Ga7Te10 in R32, neutral Ga vacancy (site 3 of 3), 34-atom cell, Te-rich / r2SCAN / formation enthalpy: 0.97 eV
α-GeTe in R3m, neutral Te vacancy, 32-atom cell, Te-rich / PBE / formation enthalpy: 2.48 eV